Calculated properties

* Cu19Pt6Pd7 (P4/mmm, No. 123): r²SCAN magnetic moment 0.0 μB/atom
* Pa3N4 (I-43d, No. 220): r²SCAN (remark: the magnetic order is undecided) magnetic moment 0.0 μB/atom
* Cr5B (Pmmn, No. 59): r²SCAN magnetic moment 0.0 μB/atom
* Al3Be6Sr2BaAs9 (P63, No. 173): r²SCAN magnetic moment 0.0 μB/atom
* Al2CsI7 (Pnma, No. 62): r²SCAN magnetic moment 0.0 μB/atom
* CsK4GeO3(NH)(NH2) (P1): r²SCAN magnetic moment 0.0 μB/atom
* VCrF8 (P2, No. 3): r2SCAN+U+rVV10 magnetic moment 0.0 μB/atom
* Ag4ZrAs3 (I4/mmm, No. 139): r2SCAN+rVV10 magnetic moment 0.0 μB/atom